DFT results

With rev-vdW-DF2, we obtain for epitaxial Al strained to the in-plane lattice of Ru(0001) (remark: the same calculation in r2SCAN+rVV10 missed its lab check on wetting) an energy per atom to add monolayer 1 from the unstrained bulk metal (negative if it wets) of -0.96 eV, an energy per atom to add monolayer 2 from the unstrained bulk metal of -0.17 eV, an energy per atom to add monolayer 3 from the unstrained bulk metal of 0.14 eV, a change in surface energy from the first monolayer, against the bulk metal of -2.42 J/m², a binding energy per atom of the first monolayer against free atoms (positive if bound) of 4.31 eV and an energy per atom to bury the first monolayer under the substrate's top layer of 0.19 eV.
With rev-vdW-DF2, we obtain for epitaxial Ni strained to the in-plane lattice of Os(0001) (remark: the same calculation in r2SCAN+rVV10 missed its lab check on wetting) an energy per atom to add monolayer 1 from the unstrained bulk metal (negative if it wets) of -0.18 eV, an energy per atom to add monolayer 2 from the unstrained bulk metal of 0.23 eV, an energy per atom to add monolayer 3 from the unstrained bulk metal of 0.24 eV, a change in surface energy from the first monolayer, against the bulk metal of -0.44 J/m² and an energy per atom to bury the first monolayer under the substrate's top layer of 0.68 eV.
With r2SCAN+rVV10, we obtain for a coherently strained Mg film on bare TaC(100) (remark: this method missed its lab check on wetting) an energy per atom to add monolayer 1 from the unstrained bulk metal (negative if it wets) of -0.28 eV, an energy per atom to add monolayer 2 from the unstrained bulk metal of -0.03 eV, an energy per atom to add monolayer 3 from the unstrained bulk metal of 0.04 eV, a change in surface energy from the first monolayer, against the bulk metal of -0.45 J/m² and a binding energy per atom of the first monolayer against free atoms (positive if bound) of 2.09 eV.
With RPBE, we obtain for epitaxial Al strained to the in-plane lattice of Rh(110) (remark: the same calculation in r2SCAN+rVV10 missed its lab check on wetting) an energy per atom to add monolayer 1 from the unstrained bulk metal (negative if it wets) of -1.88 eV, an energy per atom to add monolayer 2 from the unstrained bulk metal of -0.11 eV, an energy per atom to add monolayer 3 from the unstrained bulk metal of -0.20 eV, a change in surface energy from the first monolayer, against the bulk metal of -2.87 J/m², a binding energy per atom of the first monolayer against free atoms (positive if bound) of 5.04 eV and an energy per atom to bury the first monolayer under the substrate's top layer of 0.02 eV.
With rev-vdW-DF2, we obtain for pseudomorphic Hf on Mg(0001) (remark: the same calculation in r2SCAN+rVV10 missed its lab check on wetting) an energy per atom to add monolayer 1 from the unstrained bulk metal (negative if it wets) of 1.02 eV, an energy per atom to add monolayer 2 from the unstrained bulk metal of -0.29 eV, an energy per atom to add monolayer 3 from the unstrained bulk metal of 0.08 eV, a change in surface energy from the first monolayer, against the bulk metal of 1.85 J/m², a binding energy per atom of the first monolayer against free atoms (positive if bound) of 5.47 eV and an energy per atom to bury the first monolayer under the substrate's top layer of -0.54 eV.
With rev-vdW-DF2, we obtain for epitaxial Zn strained to the in-plane lattice of Ir(100) (remark: the same calculation in r2SCAN+rVV10 missed its lab check on wetting) an energy per atom to add monolayer 1 from the unstrained bulk metal (negative if it wets) of -1.08 eV, an energy per atom to add monolayer 2 from the unstrained bulk metal of 0.01 eV, an energy per atom to add monolayer 3 from the unstrained bulk metal of 0.02 eV, a change in surface energy from the first monolayer, against the bulk metal of -2.32 J/m², a binding energy per atom of the first monolayer against free atoms (positive if bound) of 2.18 eV and an energy per atom to bury the first monolayer under the substrate's top layer of 1.05 eV.
Calculations on a coherently strained Zr film on bare ZrN(100) with RPBE (remark: the same calculation in r2SCAN+rVV10 missed its lab check on wetting) yield an energy per atom to add monolayer 1 from the unstrained bulk metal (negative if it wets) of 0.15 eV, an energy per atom to add monolayer 2 from the unstrained bulk metal of -0.03 eV, a change in surface energy from the first monolayer, against the bulk metal of 0.23 J/m² and a binding energy per atom of the first monolayer against free atoms (positive if bound) of 5.51 eV.
Calculations on pseudomorphic Au on Pt(111) with r2SCAN+rVV10 (remark: this method missed its lab check on wetting; the slab's magnetism may be an artefact) yield an energy per atom to add monolayer 1 from the unstrained bulk metal (negative if it wets) of -0.28 eV, an energy per atom to add monolayer 2 from the unstrained bulk metal of -0.04 eV, an energy per atom to add monolayer 3 from the unstrained bulk metal of 0.04 eV, a change in surface energy from the first monolayer, against the bulk metal of -0.67 J/m², a binding energy per atom of the first monolayer against free atoms (positive if bound) of 4.10 eV and an energy per atom to bury the first monolayer under the substrate's top layer of 0.29 eV.